{"compound": "InN2SSc4", "space_group": "P-6m2, #187", "method": "DFT (r2SCAN)", "average Bader charge of Sc [e]": 1.66, "average Bader charge of In [e]": -1.18, "average Bader charge of N [e]": -2.02, "average Bader charge of S [e]": -1.42}
{"compound": "Hf2NiS4", "space_group": "Cm, #8", "method": "DFT (r2SCAN)", "average Bader charge of Ni [e]": 0.32, "average Bader charge of Hf [e]": 2.13, "average Bader charge of S [e]": -1.14}
{"compound": "MnPaS2Se", "space_group": "P21/m, #11", "method": "DFT (r2SCAN)", "average Bader charge of Mn [e]": 1.24, "average Bader charge of Pa [e]": 2.16, "average Bader charge of Se [e]": -1.08, "average Bader charge of S [e]": -1.16}
{"compound": "Ba4MgO12Sn3", "space_group": "Im-3m, #229", "method": "DFT (r2SCAN)", "average Bader charge of Ba [e]": 1.59, "average Bader charge of Mg [e]": 1.77, "average Bader charge of Sn [e]": 2.57, "average Bader charge of O [e]": -1.32}
{"compound": "LaYAu2Ga2", "space_group": "P-3m1", "method": "DFT (r2SCAN)", "average Bader charge of La [e]": 1.63, "average Bader charge of Y [e]": 1.76, "average Bader charge of Au [e]": -1.50, "average Bader charge of Ga [e]": -0.20}
{"compound": "O8Rb3ScTa2", "space_group": "P-3m1, #164", "method": "DFT (r2SCAN)", "average Bader charge of Rb [e]": 0.86, "average Bader charge of Sc [e]": 2.18, "average Bader charge of Ta [e]": 2.75, "average Bader charge of O [e]": -1.28}
{"compound": "ordered Ba0.5Sr0.5F", "space_group": "R-3m, #166", "method": "DFT (r2SCAN)", "average Bader charge of Ba [e]": 1.45, "average Bader charge of F [e]": -0.90}
{"compound": "Mg3Rh4Zr", "space_group": "P4/mmm, #123", "method": "DFT (r2SCAN)", "average Bader charge of Mg [e]": 1.58, "average Bader charge of Zr [e]": 1.63, "average Bader charge of Rh [e]": -1.59}
{"compound": "Sc8Si3Te4Se", "space_group": "R-3m", "method": "DFT (r2SCAN)", "average Bader charge of Sc [e]": 1.59, "average Bader charge of Si [e]": -1.99, "average Bader charge of Te [e]": -1.32, "average Bader charge of Se [e]": -1.48}
{"compound": "Ga5MnU", "space_group": "P4/mmm, #123", "method": "DFT (r2SCAN)", "average Bader charge of U [e]": 1.21, "average Bader charge of Mn [e]": 0.21, "average Bader charge of Ga [e]": -0.28}
{"compound": "Ag4HfY", "space_group": "P4/mmm, #123", "method": "DFT (r2SCAN)", "average Bader charge of Y [e]": 1.65, "average Bader charge of Hf [e]": 1.55, "average Bader charge of Ag [e]": -0.80}
{"compound": "Au2SnTe3", "space_group": "P-3m1, #164", "method": "r²SCAN+rVV10", "average Bader charge of Au [e]": -0.36, "average Bader charge of Sn [e]": 0.68, "average Bader charge of Te [e]": 0.02}
{"compound": "P2S6Zn2", "space_group": "P-1, #2", "method": "r²SCAN+rVV10", "average Bader charge of Zn [e]": 0.97, "average Bader charge of P [e]": 1.35, "average Bader charge of S [e]": -0.77}
{"compound": "BiCs2O6Pa", "space_group": "Fm-3m, #225", "method": "DFT (r2SCAN)", "average Bader charge of Cs [e]": 0.83, "average Bader charge of Bi [e]": 2.51, "average Bader charge of Pa [e]": 2.94, "average Bader charge of O [e]": -1.19}
{"compound": "KS4SbSr", "space_group": "P21/m, #11", "method": "r²SCAN+rVV10", "average Bader charge of K [e]": 0.85, "average Bader charge of Sr [e]": 1.57, "average Bader charge of Sb [e]": 1.63, "average Bader charge of S [e]": -1.01}
{"compound": "Al3Cu4InLa2", "space_group": "P-4m2, #115", "method": "DFT (r2SCAN)", "average Bader charge of La [e]": 1.50, "average Bader charge of Cu [e]": -1.32, "average Bader charge of In [e]": -0.21, "average Bader charge of Al [e]": 0.83}
{"compound": "MgHfCoIr", "space_group": "F-43m", "method": "DFT (r2SCAN)", "average Bader charge of Mg [e]": 1.60, "average Bader charge of Hf [e]": 1.59, "average Bader charge of Co [e]": -0.75, "average Bader charge of Ir [e]": -2.44}
{"compound": "Ba5IrSb2", "space_group": "Pnma, #62", "method": "r²SCAN+rVV10", "average Bader charge of Ba [e]": 1.13, "average Bader charge of Ir [e]": -1.97, "average Bader charge of Sb [e]": -1.85}
{"compound": "KCr2Cl6", "space_group": "P-31m", "method": "r²SCAN+U+rVV10", "average Bader charge of K [e]": 0.87, "average Bader charge of Cr [e]": 1.55, "average Bader charge of Cl [e]": -0.66}
{"compound": "Na3Eu3GaSb4", "space_group": "P63mc", "method": "r²SCAN+rVV10", "average Bader charge of Na [e]": 0.80, "average Bader charge of Eu [e]": 1.28, "average Bader charge of Ga [e]": 0.15, "average Bader charge of Sb [e]": -1.60}
{"compound": "BaBi2Sn6", "space_group": "C2/m, #12", "method": "r²SCAN+rVV10", "average Bader charge of Ba [e]": 1.22, "average Bader charge of Sn [e]": -0.12, "average Bader charge of Bi [e]": -0.26}
{"compound": "HfNbRhTi", "space_group": "P4mm, #99", "method": "DFT (r2SCAN)", "average Bader charge of Hf [e]": 1.09, "average Bader charge of Ti [e]": 1.11, "average Bader charge of Nb [e]": -0.59, "average Bader charge of Rh [e]": -1.60}
{"compound": "Ca3Si4Zn4", "space_group": "Immm, #71", "method": "DFT (r2SCAN)", "average Bader charge of Ca [e]": 1.40, "average Bader charge of Zn [e]": -0.17, "average Bader charge of Si [e]": -0.88}
{"compound": "Ni3Cu", "space_group": "Cmmm", "method": "DFT (r2SCAN)", "average Bader charge of Ni [e]": -0.02, "average Bader charge of Cu [e]": 0.05}